Q: What does HSE give for Cl substituting for F (site 1 of 2) in Li5HF4 (R-3m) (1 in 16)?
A: The theoretical max. energy gap near EF is 6.197 eV and the theoretical energy gap between occupied and unoccupied states is 6.197 eV.

Task: estimate the BLYP result for a neutral Ta-on-Co antisite in TaRuCoZn (F-43m) (32-atom cell).
Answer: density of states N(E) averaged over approximately EF ± 0.4 eV 0.458 states/eV per atom

Q: What does r²SCAN give for rutile VO2(001) surface (7.0 Å thick film) (remark: doubtful)?
A: The vacuum work function is 4.71 eV.
Experiment gives VO2 (P21/c) a work function of 4.81 eV.

Task: estimate the HSEsol result for YLuO3(10-11) surface (R-3) (9.3 Å thick film).
Answer: theoretical minimum direct energy gap 4.357 eV